Computed values

Q: What does LAK on r2SCAN geometries give for an O atom (bonded to 3 In and 1 Ga; 2.35 Å from the defect) at an O vacancy (charge +2; the missing O was bonded to 1 In and 2 Ga; nearest metals Ga at 1.9 Å, Ga at 2.2 Å, In at 2.7 Å, Ga at 3.2 Å and Zn at 3.5 Å) in underdense amorphous InGaZnO<sub>4</sub> of density 5.24 g/cm³ (remark: such values missed their lab check; a learned potential made the glass)?
A: The quadrupole coupling C_Q of ¹⁷O is 3.15 MHz.

Task: estimate the RPBE//rev-vdW-DF2 result for the reaction Al(C2H5)(Cp)* → Al(Cp)* + C2H5* on Al-terminated RuAl(100).
Answer: activation barrier from the adsorbed reactant 0.30 eV

Task: estimate the PBEsol on HSE06 geometries result for Ge<sub>Hf</sub> in zircon-type hafnium silicate (charge -1, spin 1/2, about C2v symmetry, nucleus: Si with 4 O at 1.62 to 1.63 Å, 3.5 Å from the atom with the most spin, mean of 2 alike) (remark: this charge is never the stable one; the isotropic part lacks core polarization).
Answer: isotropic ²⁹Si hyperfine coupling a -21.4 MHz and axial ²⁹Si hyperfine coupling b (A∥ = a + 2b) -1.90 MHz

Task: estimate the CCSD(T)//ωB97X-D3(BJ) result for the gas-phase dissociative ionization e⁻ + tBuSH → (CH3)2CSH + CH3⁺ + 2 e⁻ (parent molecule: tert-butanethiol) (remark: not checked against measurements).
Answer: thermochemical threshold energy at 0 K 13.35 eV

Task: estimate the ωB97M-V//ωB97X-D3(BJ) result for the gas-phase electron-impact dissociative ionization As(SiH<sub>3</sub>)<sub>3</sub> + e⁻ → As(SiH<sub>3</sub>)<sub>2</sub>⁺ (rearranged) + SiH<sub>3</sub> + 2e⁻ (remark: not checked against measurements).
Answer: thermochemical threshold energy at 0 K 10.78 eV

Task: estimate the ωB97M-V//PBE0-D3(BJ) result for the gas-phase reaction IrCp(C2H4)2 → Ir(C2H4)2 + Cp (remark: not checked against measurements).
Answer: bond dissociation enthalpy at 298 K 352.7 kJ/mol, Gibbs energy of reaction at 298 K and 1 bar 292 kJ/mol, Gibbs energy of reaction at 500 K and 1 bar 251 kJ/mol and Gibbs energy of reaction at 700 K and 1 bar 209 kJ/mol

Task: estimate the LAK ΔSCF on r2SCAN geometries result for an Al atom (bonded to 6 O at 1.87 to 2.19 Å; 3.9 Å into the amorphous Al2O3 from the electrode's outer plane) in a stack of amorphous Al2O3 between TiN(001) electrodes (remark: atoms' shifts narrowly missed their lab check; one small model of the interface; the stack has a lower, rebuilt form; the oxide's binding energies are probably too high).
Answer: core-level Al 2p binding energy (from the Fermi level, calibrated to one measured line) 76.34 eV

Task: estimate the DFT (r2SCAN) result for La<sub>Be</sub> in α-beryllium oxide (remark: this charge state isn't settled; may be far off, from a poor partition).
Answer: Bader charge of the La atom (defect charge 0) 1.48 e, Bader charge of the La atom (defect charge -1) 1.59 e, Bader charge of the La atom (defect charge -2) 1.06 e and Bader charge of the La atom (defect charge -3) 1.02 e

Q: What does rev-vdW-DF2//r2SCAN+rVV10 give for 2,2,6,6-tetramethyl-3,5-heptanedione (enol) adsorbed on amorphous SiO2 with 4.1 OH per nm² (coverage 0.34 per nm², intact) (remark: the same calculation in r2SCAN+rVV10 missed its lab check; one small patch, and a learned potential made the glass; the surface is metastable, as it has a lower form)?
A: The adsorption energy (negative if bound) is -1.15 eV.

Q: What does rev-vdW-DF2 give for the reaction MoHCp2* → MoH(Cp)* + (Cp)* on Si-terminated tetragonal MoSi2(112) (remark: this method puts whole depositions too far uphill; the surface itself rearranges)?
A: The reaction energy (each species adsorbed separately) is -1.44 eV.

Task: estimate the hybrid DFT (HSE06) result for Mg on Hf's site in monoclinic HfO2 (P21/c) (charge -1, spin 1/2, about C1 symmetry, nucleus: Hf with 7 O at 2.04 to 2.23 Å, 2.23 Å from the atom with the most spin) (remark: this charge is never the stable one; the isotropic part lacks core polarization).
Answer: isotropic ¹⁷⁷Hf hyperfine coupling a -16.0 MHz and axial ¹⁷⁷Hf hyperfine coupling b (A∥ = a + 2b) -0.72 MHz

Task: estimate the r2SCAN+rVV10 result for HF/MgO(100) (5.7 molecules nm⁻² adsorbed on the clean surface) (surface area of 1.41 nm² per cell) (remark: a rebuilt layer, which a real surface needn't reach).
Answer: highest occupied level of the slab's upper half (relative to vacuum) -5.04 eV and lowest unoccupied level of the slab's upper half (relative to vacuum) -0.82 eV

Q: What does harmonic transition-state theory on optB88-vdW//rev-vdW-DF2 give for the reaction BHCl* → BH* + Cl* on Rh(111) (remark: the same calculation in rev-vdW-DF2 missed its lab check on barriers)?
A: The log10 of the forward rate constant in s⁻¹ (200 °C) is 11.2, the log10 of the forward rate constant in s⁻¹ (300 °C) is 11.4, the log10 of the forward rate constant in s⁻¹ (400 °C) is 11.6 and the log10 of the backward rate constant in s⁻¹ (300 °C, per site at unit coverages) is 5.0.

Task: estimate the r2SCAN-D4/SMD//B3LYP-D4 result for the aqueous cleavage of the Si-O bond of SiF3-OAs(OH)2 (a cluster model of arsenic-doped oxide) by water (helped by H3PO4) (extra explicit waters: 3, etchant: 1 M, mechanism: associative) (remark: this method missed its lab check).
Answer: Gibbs energy of the reactant complex relative to the separated reactants (25 °C) 15.2 kJ/mol, Gibbs energy of the first transition state relative to the separated reactants (Si-O forms, 25 °C) 21.3 kJ/mol, Gibbs energy of the first intermediate relative to the separated reactants (adduct, 25 °C) 9.9 kJ/mol, Gibbs energy of the second transition state relative to the separated reactants (H transfer, 25 °C) 18.9 kJ/mol, Gibbs energy of the second intermediate relative to the separated reactants (adduct, 25 °C) 2.8 kJ/mol and Gibbs energy of the third transition state relative to the separated reactants (H transfer, 25 °C) 20.1 kJ/mol

Task: estimate the r2SCAN-D4/SMD//B3LYP-D4 with no outer waters and a literature proton hydration energy result for the reversible dissociation of C<sub>4</sub>H<sub>7</sub>NO<sub>4</sub>(aq) to C<sub>4</sub>H<sub>6</sub>NO<sub>4</sub>⁻(aq) and H⁺(aq) (ligand, in any protonation state: iminodiacetate) (remark: the same calculation in ωB97M-V/SMD missed its lab check; the method's mean absolute error on like measurements is 3.4 log units).
Answer: pKa at 25 °C 3.2

Task: estimate the r2SCAN+rVV10 with HSE06 band edges result for Sb<sub>Ge</sub> in alpha-germanium selenide (No. 62) (remark: this method missed its lab check).
Answer: highest stable charge 1 e and lowest stable charge -1 e

Task: estimate the DFT (r2SCAN) result for polar orthorhombic (Pca21) HfO2 with Zr on 25% of the cation sites (stress-free, one quasi-random Hf24Zr8O64 cell).
Answer: lattice constant a 5.257 Å, lattice constant b 5.040 Å and lattice constant c 5.069 Å

Q: What does HSE06 on r2SCAN geometries give for an O atom (bonded to 2 Ga and 1 Zn; 3.85 Å from the defect) at an O vacancy holding two H (charge +2; as one H on metal and a hydroxyl; the missing O was bonded to 2 Ga and 1 Zn; nearest metals Ga at 1.7 Å, Ga at 2.1 Å, Zn at 2.2 Å, Zn at 3.3 Å and Zn at 3.5 Å) in non-crystalline Ga-Zn oxide of metal composition Ga:Zn = 1:1 (remark: such values missed their lab check; a learned potential made the glass)?
A: The quadrupole coupling C_Q of ¹⁷O is 5.20 MHz.

Task: estimate the r2SCAN+rVV10 result for an unsupported (011) nanosheet comprising 8 cationic layers of orthorhombic Pca21-ZrO<sub>2</sub> (bulk P along [001], H<sub>2</sub>O surface density of 4 per 38 Å² on each of the two faces) (remark: not checked against measurements).
Answer: mean Bader charge of H2O bound to no cations (at the polarization's negative face) -0.01 e, mean bond length of H2O bound to 1 cation (at the polarization's negative face) 2.29 Å and mean Bader charge of H2O bound to 1 cation (at the polarization's negative face) 0.01 e

Task: estimate the PBE0-D3(BJ)//ωB97X-D3(BJ) result for gaseous MnCp2⁺ (triplet, cation of: bis(cyclopentadienyl)manganese).
Answer: electronic energy of the quintet relative to the triplet 0.29 eV

Task: estimate the B2GP-PLYP-D3(BJ)//ωB97X-D3(BJ) result for the gas-phase ion-pair formation e⁻ + SiCpCl2 → SiCpCl⁺ + Cl⁻ + e⁻ (remark: not checked against measurements).
Answer: thermochemical threshold energy at 0 K 7.13 eV

Q: What does scalar-relativistic PBE0 give for an isolated pair of neutral Rh and Te atoms (lowest electronic state found, relative to the separate atoms) (remark: not checked against measurements)?
A: The interaction energy (0.35 Å apart) is 8872.4 eV, the interaction energy (0.4 Å apart) is 6124.2 eV, the interaction energy (0.45 Å apart) is 4426.6 eV, the interaction energy (0.5 Å apart) is 3295.8 eV, the interaction energy (0.6 Å apart) is 1878.2 eV and the interaction energy (0.7 Å apart) is 1079.7 eV.

Task: estimate the ωB97X-D3(BJ) result for the reactant complex of the gas-phase abstraction Ir(MeCp)(chd) + CH3 → Ir(cyclo[CH2CHCHCHCHCH])(MeCp) + CH4 (doublet; chd: 1,3-cyclohexadiene).
Answer: C-H distance (bond that the reaction breaks) 1.10 Å, C-H Mayer bond order (bond that the reaction breaks) 0.94, C-H distance (bond that the reaction forms) 3.05 Å and C-H Mayer bond order (bond that the reaction forms) 0.00

Q: What does r2SCAN-D4//ωB97X-D3(BJ) give for the gas-phase dissociation styrene → C8H7 (SMILES [CH]=Cc1ccccc1) + H (remark: not checked against measurements)?
A: The bond dissociation energy at 0 K is 4.50 eV.